According to rSCAN, Li8Ge2SO7 [Pm] (remark: doubtful: it includes the strain energy of another functional's geometry) has an energy of mixing from Li4GeO4 and Li4GeS4 in the Cmcm structure of 53.78 meV/atom.